Simulation summary

We ran HSE06//r²SCAN+rVV10 on fluorinated anatase TiO2(101), with 5.2 terminal F and 5.2 bridging F per nm², after adsorbing 5.2 HF per nm² (1.16 nm² cell) (remark: a rebuilt layer, which a real surface needn't reach) and found that its highest occupied state of the slab's upper half relative to the vacuum level is -10.03 eV and its vacuum-referenced CBM projected on the upper half of the slab is -6.00 eV.